With r²SCAN, we obtain for Sc<sub>2</sub>Mg<sub>2</sub>Hf in No. 139 a theoretical density of 4.56 g/cm^3, an energy above the convex hull of competing phases of 1 meV/atom, a cohesive energy of the solid of 3.61 eV atom⁻¹ and a density of states at the Fermi level of 0.73 per eV per atom.